Ag3BiSe4 (space group C2/m), (001) surface by the study of adsorption in HSE06+D4 (starting from r²SCAN+rVV10's structures) (remark: on one of two sides that nearly tie) -> HSE06+D4 adsorption energy difference (O minus S) 1.964 eV
4H-carborundum by evGW0 from r²SCAN -> Eg^dir (evGW₀) 4.80 eV [experiment: SiC (cubic, F-43m): smallest direct gap 6.0 eV (300 K)]